DFT results

With DD-PBE0 on HSE06 geometries, we obtain for Ta substituting for Si (TaSi) in 4H-SiC (space group P6_3mc, No. 186) (4H polytype, charge 0, spin 1/2, on the quasi-cubic site of Si, about C1 symmetry, nucleus: Ta with 5 C at 2.02 to 2.92 Å, part of the defect and with the most spin) (remark: transition-metal guests' couplings missed their lab check; not fully relaxed; much of the isotropic part may be the PAW potential's error; the PAW potential made test molecules' isotropic parts too large; the orbital term is left out, and may be large; the isotropic part lacks core polarization) a Fermi contact term of the ¹⁸¹Ta hyperfine coupling of -253 MHz.

With PBEsol ΔSCF on r2SCAN+rVV10 geometries, we obtain for an N atom (in C9H24N3Zr; bonded to 2 C and Zr; N-C 1.45 to 1.46 Å, N-Zr 2.07 Å) of the adsorbed product of the step O-H* + Zr(NEtMe)4 → O-Zr(NEtMe)3* + HNEtMe on amorphous Ta2O5 with 4.7 OH per nm² (coverage 0.79 per nm²) (remark: not checked against measurements; one small patch, and a learned potential made the glass; the surface is metastable, as it has a lower form; the product may have lower forms) a N 1s photoemission binding-energy shift ΔE_b from the N site bonded to 2 C and Zr in an isolated TEMAZr molecule of -0.67 eV.

Calculations on H_i in a-In-Sn-Zn-O (In:Sn:Zn = 1:1:1) (mean value over the sites) with HISS (remark: a learned potential made the glass; not checked against measurements; some of its traps are shallow in r2SCAN, and may ionise in a larger cell) yield a ΔE(hydride → OH beside 2 trapped e⁻, q = -1) of -0.39 eV.

Calculations on Ca on Al's site next to interstitial H in wurtzite AlN (space group P63mc) (net spin 1 μB at charge -1 and 0 μB at charge -2) with r2SCAN meta-GGA (remark: one charge is never the lowest (negative U); the pair isn't bound at some charges; such barriers missed their lab check, and real ones can be far lower) yield a ΔE_b for electron capture, q = -1 (classical, from potential energy curves along the configuration coordinate) of 0.30 eV, a Marcus-theory energy barrier to electron capture, initial charge -1 of 0.46 eV and a ΔE_b for h⁺ capture (Marcus), initial charge state -2 of 0.31 eV.

Calculations on the etch step (*O)2SiF2 + CF2(g) → (*O)SiF2-CF2-*O (CF2 inserting into the Si-O back bond; once the site has reacted with 1 HF) on amorphous SiO2 surface with 4.1 fluorine atoms per square nanometer (initial-state bond distances from one Si at the site: 1.56 and 1.57 Å to F, 1.60 and 1.60 Å to O, with the 1.60 Å bond breaking, surface cell of 1.45 nm²) with RPBE//r2SCAN+rVV10 (remark: not checked against measurements; one patch of a glass that a learned potential made; one site of one small amorphous model; the surface is metastable, as it has a lower form) yield an energy of adsorption before reaction (negative = favourable) of 0.15 eV and a reaction energy from separated reactants to product of -0.07 eV.

Calculations on aqueous Zr-O scission with HF2⁻ as the etching species (Zr(OH)2F-OZr(OH)3 cluster for ZrO2) (alternative path (not the lowest found) with the incoming ligand adding to the metal first, 3 extra explicit waters, 1 M etchant) with ωB97M-V/SMD//B3LYP-D4 (remark: this method missed its lab check; the metal has fewer neighbors than in many solids, so may react far more easily than its film; the metal may hold too few waters; ωB97M-V's barriers on metals are below measured ones; forms with a further bridge, which can be much lower, were left out) yield a Δ‡G at 25 °C (greatest increase from the reactants or any preceding local minimum) of 57.3 kJ mol⁻¹.

Calculations on As substituting for Te (AsTe) in BiSbTe3 (space group P2/m, No. 10) (ordered alloy, 2n, first shell of 1 Sb plus 2 Bi averaging 3.04 Å) with DD-RSH-CAM + a hydrogenic model with r2SCAN's band mass (remark: an unsure finite-size correction; spin-orbit coupling matters here, and is left out; this method missed its lab check) yield an acceptor level (-/0) above E_v of 0.00 eV and an acceptor level (-/0) below E_c of 0.47 eV.

Calculations on an In atom (bonded to 5 O; to 6 O without the defect; 2.58 Å from the defect) at an O vacancy holding one H (charge -1; as H on metal; the missing O was bonded to 4 In; nearest metals In at 2.0 Å, In at 2.2 Å, In at 2.4 Å, In at 2.6 Å and Ga at 3.4 Å) in amorphous In-Ga-O with In:Ga = 2:1 with HSE06 on r2SCAN geometries (remark: such values missed their lab check, which had only other elements; a learned potential made the glass; it may ionize in a larger cell; metals trap two of the electrons, and in HSE06 such forms are almost never as stable as charge +1; includes a lasting rearrangement of the glass) yield a C_Q(¹¹⁵In) of 350 MHz.

With rev-vdW-DF2//r2SCAN+rVV10, we obtain for the etch step (*Si)2(*SiI)SiI + Cl2(g) → (*Si)2SiICl + *SiICl (Cl2 breaking the Si-Si dimer bond) on I/Si(100)-(2×1) with I-Si-Si-I dimers (periodic slab with a lateral area of 1.18 nm²) (remark: r2SCAN+rVV10 missed its lab check on barriers; a lower path may exist; includes the strain of a crowded layer; the saddle may be that of another motion) a barrier height ΔE‡ above the adsorbed pre-reaction complex of 1.28 eV, a ΔE‡ measured from the separated reactants of 1.01 eV, a backward barrier from a reaction intermediate of 0.95 eV and an overall barrier height (largest energy of any state relative to any preceding state) of 1.28 eV.

Calculations on Ca/Zr co-substituted AlN in the layered hexagonal phase, kept flat, with cation-site fractions of 16.7% and 16.7%, respectively (in-plane lattice fixed to that of wurtzite (0001) at 0% biaxial strain, one Al32Ca8Zr8N48 special quasirandom structure) with r2SCAN+rVV10 (remark: not checked against measurements) yield a lattice parameter a of 3.306 Å and a cell length c of 4.676 Å.

With PBEsol on r2SCAN+rVV10 geometries, we obtain for a shorted capacitor of tetragonal (P4mm) PbZr0.5Ti0.5O3 (001) between Rh(001) electrodes (17 cation planes thick, ending in PbO, ordered alloy, fcc Rh strained to fit the film, single domain) (remark: not checked against measurements; the electrode is strained by up to 6.0%; an interface reacted) an out-of-plane electric field in the film (negative when opposite to the polarization) of 0.1 MV/cm.

Calculations on the reaction Hf(CH3)2* → Hf(CH3)* + CH3* on Hf/N-terminated HfN(100) with rev-vdW-DF2 (remark: this method puts whole depositions too far uphill) yield a ΔE_rxn (species adsorbed separately) of 0.91 eV.

With r2SCAN+rVV10, we obtain for a near-interfacial H_i defect in the a-Al2O3/single-layer MoS2 heterostructure (2.4 Å into the amorphous Al2O3 from interface 1, bonded to 1 O at charge +1, bonded to 1 H at charge -1, Fermi level at the VBM of monolayer MoS2, against H2 molecules) (remark: one site in one model; the defect moves or rebonds away from this site; not checked against measurements) a defect formation energy in charge state -1 of 2.91 eV.

With HISS, we obtain for an H at an O vacancy site in amorphous In Sb oxide with In and Sb in the atomic ratio 5:1 (mean over sites, Fermi level at the conduction band minimum, against ½O2 and ½H2) (remark: a learned potential made the glass; not checked against measurements; some of its traps are shallow in r2SCAN, and may ionise in a larger cell) a formation energy in charge state -1 of 4.22 eV.

Calculations on the gas-phase dissociative ionization e⁻ + Hf(iPr)(NMe2)3 → Hf(NMe2)3 + iPr⁺ + 2 e⁻ with PBE0-D3(BJ)//ωB97X-D3(BJ) (remark: not checked against measurements) yield a thermodynamic threshold energy at 0 K of 10.27 eV.

With DD-r2SCAN, we obtain for Sb substituting for Cd (SbCd) in cubic CdTe (net spin moment: 1 μB for charge +2, 0 μB for charge +1) (remark: such values missed their lab check) a vertical emission energy for radiative capture of an electron by the defect in charge state +2 of 1.37 eV and a vertical optical transition energy for hole ionization at q = +2 of 0.43 eV.

With DFT-LDA, we obtain for rock salt ZnO with Na on 4.17% of the cation sites and Al on 4.17% of the cation sites (stress-free, one quasi-random Zn44Na2Al2O48 cell) (remark: not checked against measurements) a lattice parameter a of 4.212 Å.

With HSE06 hybrid DFT, we obtain for a near-interface V_O–H defect in the o-Hf0.5Zr0.5O2(100)/a-Al2O3 stack (0.7 Å from interface 1 on the amorphous Al2O3 side) (remark: one site in one model; a lower structure may be missing; the passivant doesn't stay bonded at the defect; its depth differs with its charge; not checked against measurements) a passivation energy referenced to molecular H2, negative when exothermic, with E_F at mid-gap of orthorhombic Hf0.5Zr0.5O2 of 0.08 eV.

With optB88-vdW//rev-vdW-DF2, we obtain for the reaction N2H4* → 2 NH2* on Ir(211) precovered with 1.6 hfac per nm² (1.82 nm² cell, hfac: hexafluoroacetylacetonate) (remark: the same calculation in rev-vdW-DF2 missed its lab check on clean surfaces' barriers) a transition-state energy relative to the adsorbed reactant of 0.24 eV and an activation energy of the reverse reaction from the separately adsorbed products of 2.19 eV.

With r2SCAN molecular dynamics, we obtain for the recoil ejection of TiO3 from the surface of TiN(100) with each replaced N exchanged for 2 O, 2.8 per nm², starting from the bare surface (single trajectory, E_recoil = 19.26 eV, TiO3 with its bridging ligands kicked collectively along the outward normal, 3 Ti–N + 8 O–Ti bonds to the surface, Ti depth 1.64 Å below the top atom, cell area 0.71 nm², 0 K) a force pulling the TiO3 fragment back toward the surface at 8.57 fs of 5.99 eV/Å, a force pulling the TiO3 fragment back toward the surface at 17.62 fs of 8.10 eV/Å, a force pulling the TiO3 fragment back toward the surface at 27.25 fs of 7.61 eV/Å, a force pulling the TiO3 fragment back toward the surface at 39.85 fs of 5.47 eV/Å, a force pulling the TiO3 fragment back toward the surface at 54.91 fs of 4.27 eV/Å and a force pulling the TiO3 fragment back toward the surface at 76.51 fs of 2.06 eV/Å.

With optB88-vdW//rev-vdW-DF2, we obtain for the bond-breaking step CH3CH2I* → CH3CHI* + H* on iodine-precovered molybdenum (110), 5.3 I nm⁻² (simulation cell of 1.12 nm² in the surface plane) (remark: the same calculation in rev-vdW-DF2 missed its lab check on clean surfaces' barriers; the barrier may be too high, as the path starts above the reactants' lowest state; the layer rearranges into a higher form than its reference, and a lower one may exist) a transition-state energy relative to the adsorbed reactant of 1.30 eV and a transition-state energy referenced to the vapour-phase reactant of 0.52 eV.

With LC-ωPBE-D3(BJ)/SMD//B3LYP-D4, we obtain for the transformation of H2O2 plus SiH(OH)2(NHSiH3) into SiH3(NH2) plus SiH(OH)2(OOH) under aqueous conditions (purely implicit solvation in pure water, undissociated molecules at 1 M) (remark: checked against only a few measurements) a reaction Gibbs energy Δ_rG at 25 °C of -8.0 kJ mol⁻¹.

With HSE06 ΔSCF on r2SCAN+rVV10 geometries, we obtain for an F atom (in C5HF6O2; bonded to C; F-C 1.33 Å; one of 2 alike) of reacted hexafluoroacetylacetone (enol) (split into C5HF6O2 (on Hf) and H (on O)) on clean monoclinic HfO2(-111) surface (at a coverage of 0.76/nm²) (remark: not checked against measurements; other products may be lower) a F 1s binding energy shift with respect to F bonded to C in Hhfac vapor, average of 3 like atoms of -0.49 eV.

Calculations on Mo substituting for Zr (MoZr) in monoclinic ZrO2 (charge 0, spin 1, about C1 symmetry, nucleus: Zr with 7 O at 2.05 to 2.28 Å, 3.43 Å from the atom with the most spin) with HSE06 hybrid DFT (remark: hardly checked against measurements for such a metal; the isotropic part is numerically unsure by about 3 MHz; the isotropic part lacks core polarization) yield a ⁹¹Zr principal hyperfine coupling constant of smallest magnitude of -4.11 MHz, an intermediate-magnitude principal value of the ⁹¹Zr hyperfine tensor of -4.65 MHz and a largest-magnitude principal value of the ⁹¹Zr hyperfine tensor of -5.67 MHz.

With r2SCAN meta-GGA, we obtain for a Zn atom (bonded to 4 O at 1.90 to 2.07 Å) in amorphous In-Zn-O with In:Zn = 1:2 (quenched, defect-free, sample ID 5) (remark: such values missed their lab check; a learned potential made the glass) a ⁶⁷Zn quadrupolar coupling constant C_Q of 22.4 MHz and an electric field gradient asymmetry parameter of 0.45.

With r2SCAN+rVV10, we obtain for the etch step (*N)2(*NH)SiF + HF(g) + HF(g) → (*N)2SiF2···*NH2 + HF(g) (HF adding across the Si-N back bond (to *NH), with a second HF as the proton's relay) on β-phase Si3N4(0001) with mixed surface termination, 6.0 NH2 plus 6.0 NH per nm² (lateral cell area of 1.50 nm²) (remark: not checked against measurements; a proton is already shared or passed in the adsorbed state) an E_ads of both molecules together before reaction (negative if bound) of -1.72 eV.

With r2SCAN meta-GGA, we obtain for GB diffusion of N in bcc W (along the Σ5(310)[001] STGB) (remark: this method missed its lab check) an activation energy Q for diffusion parallel to [001], incl. any defect formation of 1.16 eV, an activation energy Q for diffusion parallel to [1-30], incl. any defect formation of 1.42 eV, an activation energy difference relative to bulk diffusion, along the easiest direction of 0.33 eV and a difference between grain-boundary and bulk activation energies plus segregation energy (lowest-barrier direction) of -2.05 eV.

With r2SCAN meta-GGA, we obtain for He hopping between interstitial positions in Al3Nb (space group I4/mmm, No. 139) (He surrounded by 1 Nb and 2 Al at the rate-determining saddle point for three-dimensional diffusion) a lower vibrational energy ħω of He perpendicular to the migration path (host atoms fixed) of 61 meV and an energy ħω of the higher of the two He modes transverse to the diffusion path (frozen lattice) of 137 meV.

Calculations on the Ag(111)/Pca2_1-ZrO2(111)/Ag(111) junction in short circuit (6-cation-layer monodomain film, abrupt interfaces, face-centered cubic silver strained to match, cubic fluorite as the polarization reference) with r2SCAN+rVV10 (remark: not checked against measurements; the electrode is strained by up to 6.2%) yield a ratio of the out-of-plane polarization in the middle of the film to that of the bulk of 82 %.

With DD-r2SCAN + one-dimensional multiphonon theory with HSE06 coupling, we obtain for Na substituting for In (NaIn) in cubic In2O3 (In site type: 6 × O at mean 2.19 Å, spin polarization 1 μB at q = +1 and 0 μB at q = 0) (remark: the same atoms are lower as another defect; the carrier changes its orbital on the way; other routes probably dominate; such values missed their lab check badly, and real capture can be far faster) a direct MPE electron capture cross section at room temperature (initial charge +1) of 4.1e-18 cm².

Calculations on (Ta, N) co-substituted perovskite SrZrO3 (1 Ta on Zr sites and 1 N on O sites per 8 formula units) (0 K clamped monodomain response, lowest-energy atomic arrangement found, zero-stress geometry in P1, axes a_pc ≤ b_pc ≤ c_pc) with DFT (PBEsol) (remark: not checked against measurements; the cell is polar, so this may be a frozen ferroelectric's response) yield a differential permittivity along a averaged over fields from −1 to +1 MV/cm of 43.3, a P(1 MV/cm) − P(0) along a in the stiffer sense of 3.72 μC cm⁻², an ESD at 1 MV/cm along a (stiffer bias polarity) of 1.85 J/cm³, a dielectric polarisation induced along a by a 1 MV cm⁻¹ field in the higher-permittivity sense of 3.77 μC cm⁻² and a dielectric energy density under 1 MV/cm applied in the more polarizable sense along a of 1.88 J/cm³.

Calculations on mode I cleavage on (100) in IrSi (space group Pnma, No. 62) (isotypic with MnP, axes chosen so that b < a < c) with r2SCAN meta-GGA (remark: this method missed its lab check; leaves out plastic flow and lattice trapping) yield a Griffith fracture toughness K_Ic (min. over crack front orientations) of 1.33 MPa m^0.5 and a Griffith fracture toughness K_Ic (max. over crack front orientations) of 1.41 MPa m^0.5.